We ran HSE06 on r2SCAN geometries on a Zn atom (neighbours O at 1.91, 1.93 and 2.05 Å; nearest metal Zn at 2.93 Å; 1.86 Å from the defect) at an O vacancy (charge +1; the missing O was bonded to 1 In and 2 Zn; nearest metals Zn at 1.9 Å, Zn at 1.9 Å, In at 2.1 Å, Zn at 3.3 Å and Zn at 3.4 Å) in amorphous oxide of In and Zn in the atomic ratio 1:2 (remark: not checked against measurements; a learned potential made the glass; the isotropic part lacks core polarization; this form is never the stable one in HSE06) and found that its A_iso(⁶⁷Zn) is 113 MHz, its ⁶⁷Zn hyperfine coupling A_xx (smallest-magnitude principal value) is 103 MHz, its intermediate-magnitude principal value of the ⁶⁷Zn hyperfine tensor is 108 MHz and its principal ⁶⁷Zn hyperfine coupling constant of largest magnitude is 127 MHz.

We ran LAK on r2SCAN geometries on a Zn atom (neighbours O at 1.93, 1.94 and 2.02 Å; H at 1.78 and 1.80 Å; nearest metal Zn at 2.83 Å; 1.78 Å from the defect) at an O vacancy holding two H (charge +1; as two H on metals; the missing O was bonded to 1 In and 3 Zn; nearest metals Zn at 1.8 Å, In at 2.0 Å, Zn at 2.1 Å, Zn at 3.0 Å and Zn at 3.1 Å) in low-density non-crystalline InGaZnO4 (mass density 4.75 g/cm³) (remark: a learned potential made the glass; the structure isn't a minimum in HSE06; the isotropic part lacks core polarization; this form is never the stable one in HSE06) and found that its A_iso(⁶⁷Zn) is -54.6 MHz, its ⁶⁷Zn hyperfine coupling A_xx (smallest-magnitude principal value) is -37.2 MHz, its intermediate-magnitude principal value of the ⁶⁷Zn hyperfine tensor is -55.8 MHz and its principal ⁶⁷Zn hyperfine coupling constant of largest magnitude is -70.9 MHz.

When a Zn atom (neighbours O at 1.93, 1.95 and 2.00 Å; H at 1.69 Å; nearest metal Zn at 3.02 Å; 1.69 Å from the defect) at interstitial H (charge 0; as H on metal; nearest metals Zn at 1.6 Å, Zn at 1.7 Å, Ga at 2.6 Å, Zn at 2.7 Å and Zn at 2.9 Å) in amorphous Ga-Zn oxide (Ga:Zn = 1:2) is calculated with HSE06 on r2SCAN geometries (remark: a learned potential made the glass; the structure isn't a minimum in HSE06; the isotropic part lacks core polarization; this form is never the stable one in HSE06), the A_iso(⁶⁷Zn) is -24.5 MHz, the ⁶⁷Zn hyperfine coupling A_xx (smallest-magnitude principal value) is -13.2 MHz, the intermediate-magnitude principal value of the ⁶⁷Zn hyperfine tensor is -27.4 MHz and the principal ⁶⁷Zn hyperfine coupling constant of largest magnitude is -33.0 MHz.

We ran r²SCAN on a Zn atom (neighbours O at 1.90, 1.99 and 2.06 Å; nearest metal Zn at 2.73 Å; 1.7 Å from the defect) with the most spin in its sphere at an O vacancy (charge +1; the missing O was bonded to 1 Ga and 2 Zn; nearest metals Zn at 1.7 Å, Zn at 1.8 Å, Ga at 2.5 Å, Zn at 2.7 Å and Zn at 2.8 Å) in amorphous Ga-Zn oxide (Ga:Zn = 1:5) (remark: not checked against measurements; a learned potential made the glass; the isotropic part lacks core polarization; this form is never the stable one in HSE06) and found that its A_iso(⁶⁷Zn) is 323 MHz, its ⁶⁷Zn hyperfine coupling A_xx (smallest-magnitude principal value) is 310 MHz, its intermediate-magnitude principal value of the ⁶⁷Zn hyperfine tensor is 313 MHz and its principal ⁶⁷Zn hyperfine coupling constant of largest magnitude is 346 MHz.

We ran LAK on r2SCAN geometries on a Zn atom (neighbours O at 1.94, 1.94, 1.99 and 2.27 Å; H at 1.70 Å; nearest metal In at 3.02 Å; 1.7 Å from the defect) at interstitial H (charge 0; as H on metal; nearest metals Zn at 1.7 Å, Zn at 2.8 Å, Ga at 2.9 Å, In at 3.2 Å and In at 3.3 Å) in amorphous phase of In-Ga-Zn-O with 2:1:2 cation stoichiometry (remark: a learned potential made the glass; the structure isn't a minimum in HSE06; the isotropic part lacks core polarization; this form is never the stable one in HSE06) and found that its A_iso(⁶⁷Zn) is -11.8 MHz, its ⁶⁷Zn hyperfine coupling A_xx (smallest-magnitude principal value) is 13.4 MHz, its intermediate-magnitude principal value of the ⁶⁷Zn hyperfine tensor is -18.7 MHz and its principal ⁶⁷Zn hyperfine coupling constant of largest magnitude is -30.2 MHz.

We ran LAK on r2SCAN geometries on a Zn atom (neighbours O at 1.90, 1.98 and 2.00 Å; nearest metal Zn at 2.80 Å; 1.89 Å from the defect) with the most spin in its sphere at an O vacancy holding one H (charge 0; as H on metal; the missing O was bonded to 1 In and 3 Zn; nearest metals Zn at 1.9 Å, Zn at 2.0 Å, In at 2.2 Å, Zn at 2.2 Å and Zn at 3.1 Å) in amorphous phase of In-Ga-Zn-O with 5:1:6 cation stoichiometry (remark: not checked against measurements; a learned potential made the glass; it may ionize in a larger cell; the isotropic part lacks core polarization; this form is never the stable one in HSE06) and found that its A_iso(⁶⁷Zn) is 264 MHz, its ⁶⁷Zn hyperfine coupling A_xx (smallest-magnitude principal value) is 253 MHz, its intermediate-magnitude principal value of the ⁶⁷Zn hyperfine tensor is 255 MHz and its principal ⁶⁷Zn hyperfine coupling constant of largest magnitude is 283 MHz.

When a Zn atom (neighbours O at 1.95, 2.00, 2.07 and 2.14 Å; nearest metal Ga at 2.98 Å; 4.01 Å from the defect) at an O vacancy (charge +1; the missing O was bonded to 2 Ga and 1 Zn; nearest metals Ga at 1.5 Å, Ga at 2.0 Å, Zn at 2.1 Å, Ga at 3.3 Å and Ga at 3.4 Å) in amorphous oxide of Ga and Zn in the atomic ratio 1:1 is calculated with LAK on r2SCAN geometries (remark: not checked against measurements; a learned potential made the glass; the isotropic part lacks core polarization; this form is never the stable one in HSE06), the A_iso(⁶⁷Zn) is 10.0 MHz, the ⁶⁷Zn hyperfine coupling A_xx (smallest-magnitude principal value) is 9.2 MHz, the intermediate-magnitude principal value of the ⁶⁷Zn hyperfine tensor is 9.5 MHz and the principal ⁶⁷Zn hyperfine coupling constant of largest magnitude is 11.4 MHz.

When a Zn atom (neighbours O at 1.93, 1.95, 2.03, 2.27 and 2.37 Å; nearest metal Zn at 2.99 Å; 3.49 Å from the defect) at an O vacancy (charge +1; the missing O was bonded to 1 In, 1 Ga and 2 Zn; nearest metals Ga at 1.8 Å, In at 2.0 Å, Zn at 2.1 Å, Zn at 2.1 Å and Zn at 3.5 Å) in amorphous phase of In-Ga-Zn-O with 1:3:6 cation stoichiometry is calculated with HSE06 on r2SCAN geometries (remark: not checked against measurements; a learned potential made the glass; the isotropic part lacks core polarization; this form is never the stable one in HSE06), the A_iso(⁶⁷Zn) is 14.2 MHz, the ⁶⁷Zn hyperfine coupling A_xx (smallest-magnitude principal value) is 13.5 MHz, the intermediate-magnitude principal value of the ⁶⁷Zn hyperfine tensor is 13.6 MHz and the principal ⁶⁷Zn hyperfine coupling constant of largest magnitude is 15.5 MHz.

When a Zn atom (neighbours O at 1.92, 1.97, 2.05 and 2.05 Å; H at 1.70 Å; nearest metal In at 2.91 Å; 1.7 Å from the defect) at interstitial H (charge 0; as H on metal; nearest metals Zn at 1.7 Å, Ga at 2.0 Å, Zn at 2.3 Å, Ga at 2.5 Å and Ga at 3.4 Å) in amorphous In-Ga-Zn oxide (In:Ga:Zn = 1:1:2) is calculated with HSE06 on r2SCAN geometries (remark: a learned potential made the glass; the structure isn't a minimum in HSE06; the isotropic part lacks core polarization; this form is never the stable one in HSE06), the A_iso(⁶⁷Zn) is -47.2 MHz, the ⁶⁷Zn hyperfine coupling A_xx (smallest-magnitude principal value) is -32.0 MHz, the intermediate-magnitude principal value of the ⁶⁷Zn hyperfine tensor is -46.5 MHz and the principal ⁶⁷Zn hyperfine coupling constant of largest magnitude is -63.0 MHz.

We ran LAK on r2SCAN geometries on a Zn atom (neighbours O at 1.98, 1.98 and 1.99 Å; nearest metal Ga at 2.90 Å; 1.92 Å from the defect) at an O vacancy holding one H (charge 0; as H on metal; the missing O was bonded to 1 Ga and 2 Zn; nearest metals Ga at 1.8 Å, Zn at 1.9 Å, Zn at 2.1 Å, Zn at 3.2 Å and Zn at 3.2 Å) in amorphous phase of In-Ga-Zn-O with 1:1:4 cation stoichiometry (remark: not checked against measurements; a learned potential made the glass; the isotropic part lacks core polarization; this form is never the stable one in HSE06) and found that its A_iso(⁶⁷Zn) is 101 MHz, its ⁶⁷Zn hyperfine coupling A_xx (smallest-magnitude principal value) is 93.0 MHz, its intermediate-magnitude principal value of the ⁶⁷Zn hyperfine tensor is 96.0 MHz and its principal ⁶⁷Zn hyperfine coupling constant of largest magnitude is 115 MHz.

When a Zn atom (neighbours O at 1.90, 1.92 and 1.94 Å; nearest metal In at 2.64 Å; 3.81 Å from the defect) at an O vacancy (charge +1; the missing O was bonded to 3 In and 1 Zn; nearest metals In at 2.3 Å, In at 2.4 Å, Zn at 2.5 Å, In at 2.8 Å and Ga at 3.0 Å) in amorphous phase of In-Ga-Zn-O with 2:1:3 cation stoichiometry is calculated with LAK on r2SCAN geometries (remark: not checked against measurements; a learned potential made the glass; the isotropic part lacks core polarization; this form is never the stable one in HSE06), the A_iso(⁶⁷Zn) is 16.9 MHz, the ⁶⁷Zn hyperfine coupling A_xx (smallest-magnitude principal value) is 2.8 MHz, the intermediate-magnitude principal value of the ⁶⁷Zn hyperfine tensor is 9.7 MHz and the principal ⁶⁷Zn hyperfine coupling constant of largest magnitude is 38.2 MHz.

When a Zn atom (neighbours O at 1.87, 1.94 and 2.00 Å; nearest metal In at 2.96 Å; 2.36 Å from the defect) at an O vacancy holding one H (charge 0; as H on metal; the missing O was bonded to 3 In; nearest metals In at 1.7 Å, Zn at 2.4 Å, In at 2.5 Å, Zn at 2.5 Å and Zn at 3.2 Å) in amorphous oxide of In and Zn in the atomic ratio 2:1 is calculated with LAK on r2SCAN geometries (remark: not checked against measurements; a learned potential made the glass; the structure isn't a minimum in HSE06; it may ionize in a larger cell; the isotropic part lacks core polarization; this form is never the stable one in HSE06), the A_iso(⁶⁷Zn) is -19.3 MHz, the ⁶⁷Zn hyperfine coupling A_xx (smallest-magnitude principal value) is -12.0 MHz, the intermediate-magnitude principal value of the ⁶⁷Zn hyperfine tensor is -20.3 MHz and the principal ⁶⁷Zn hyperfine coupling constant of largest magnitude is -25.5 MHz.